DFT results

In2Ru3Nb2 (space group R-3m, rhombohedral) | r2SCAN meta-GGA | reflectance at 450 nm: 53 % | reflectance at 550 nm: 50 % | reflectance at 633 nm: 51 % | reflectance at 650 nm: 51 %